Calculated properties

GGA-PBEsol run on ZrAl₂Ga [P4/mmm] finished: elastic constant C13 = 70.69 GPa, elastic constant C33 = 155.0 GPa, elastic constant C44 = 64.43 GPa, Drude plasma energy (mean over directions) = 6.889 eV, Drude plasma energy (in the basal plane) = 6.745 eV, Drude plasma energy (along c) = 7.168 eV